formula  case  functional  remark  ¹⁷O quadrupole coupling constant (C_Q) [MHz]
low-density non-crystalline InGaZnO4 (mass density 4.75 g/cm³)  O atom (bonded to 2 Ga and 1 Zn; 2.39 Å from the defect) at an O vacancy (charge +2; the missing O was bonded to 1 In and 2 Ga; nearest metals Ga at 1.9 Å, Ga at 2.0 Å, In at 2.4 Å, Ga at 3.3 Å and Ga at 3.5 Å)  HSE06 on r2SCAN geometries  such values missed their lab check; a learned potential made the glass; the sign means little, as η is near 1  -5.00